First-principles data

As measured, Fe3Al (Fm-3m) has an ordered moment of 2.2 μB (for Fe, Fe site with eight Fe neighbours). Within LDA, L12 triiron aluminide [Pm-3m] is found to have an electronic DOS in a window of about ±0.2 eV centered on the Fermi energy of 0.989 states/eV per atom, a Fermi-surface average of vF of 2.527 10⁵ m/s, a degree of spin polarisation around EF of -3.86 % and a largest atomic spin magnetic moment of 1.989 μB.
tetragonal Ru4Pd4Ni [I4/mmm] was studied in PBEsol, where its mass per unit volume equals 12.01 g/cm^3, its mean nearest-neighbor separation equals 2.599 Å, its cell length a equals 8.091 Å, its unit cell dimension c equals 3.754 Å and its ⟨dNN⟩ (Ru site, 12-fold coordination) equals 2.663 Å.
CrGaAl2 [I4/mmm] was studied in BEEF-vdW, where its formation energy equals -0.13 eV atom⁻¹.
Rh3Au [Pm-3m] (on the lattice of Pt3Au) was studied in PBEsol (remark: without LO-TO splitting), where its highest optical phonon frequency at Γ equals 173 1/cm.
Within r2SCAN+rVV10, rhombohedral Pd2NiIn4 [R-3m] is found to have a formation energy of -0.29 eV atom⁻¹.
rhombohedral NiTiO3 (nickel(II) titanate) [R32] (R32 order with 88% unlike pairs) was studied in PBEsol (remark: not the ground state; doubtful), where its directional harmonic mean hole mass ⟨1/mh*⟩⁻¹ equals 3.931 mₑ.
Within TPSS, Sr4Pb3O10 [I4/mmm] (remark: doubtful: it includes the strain energy of another functional's geometry) is found to have a formation energy of -1.83 eV atom⁻¹.
Within r2SCAN+SOC, orthorhombic Hf5ZrC2P2 [Amm2] (+3% biaxial strain in the (100) plane) is found to have an electronic DOS in a window of about ±0.2 eV centered on the Fermi energy of 0.378 states/eV per atom.